Simulation summary

Crystal; System; Method; Remark; Result
sapphire (alumina); defect pair of an O self-interstitial and an Y-on-Al substitution, in its lowest form at each charge; hybrid DFT (HSE06); not checked against measurements; "relaxation volume (charge +2, Fermi level at the valence band top) 24.4 Å³; relaxation volume (charge +2, Fermi level at the conduction band bottom) 40.9 Å³"
4H-silicon carbide; defect pair of a Ge-on-Si substitution and a F-on-C substitution, in its lowest form at each charge; DFT (r2SCAN); not checked against measurements; "relaxation volume (charge +3, Fermi level at the valence band top) 7.7 Å³; relaxation volume (charge +3, Fermi level at the conduction band bottom) 8.8 Å³; slope of the formation energy with tensile biaxial strain in the (001) plane (charge +3, Fermi level at the valence band top) -321 meV/%; slope of the formation energy with tensile strain under uniaxial stress along [100] (charge +3, Fermi level at the valence band top, minimum over orientations) -141 meV/%; slope of the formation energy with tensile strain under uniaxial stress along [100] (charge +3, Fermi level at the valence band top, maximum over orientations) -122 meV/%"